Simulation summary

WC run on Al1 C2 Li1 O6 (R-3, no. 148) finished: calculated electronic band gap = 4.67 eV
PBEsol run on ZrAuCu4 (F-43m), -0.8% biaxial strain in the (111) plane (remark: without LO-TO splitting) finished: highest phonon wavenumber at q = 0 (without LO–TO splitting) = 345 cm-1